DFT results

monoclinic Ti₆C₃O₂ (C2/m) by r2SCAN meta-GGA -> volume 11 Å³/atom